Q: What does GGA-PBEsol give for NbPd2Al (space group P4/mmm)?
A: The elastic Debye temperature θ_D is 399.5 K.

Q: What does GGA-PBEsol give for Ga4PN2Sb (space group Pm) (remark: doubtful: it relaxed to a cell whose proportions differ from the given one's by over 8%)?
A: The elastic Debye temperature θ_D is 378.5 K.

Q: What does GGA-PBEsol give for CaYAg2Ga4 (space group Amm2)?
A: The elastic Debye temperature θ_D is 328.1 K.

Q: What does GGA-PBEsol give for Cd2HgMgSe4 (space group Pmm2)?
A: The elastic Debye temperature θ_D is 179.1 K.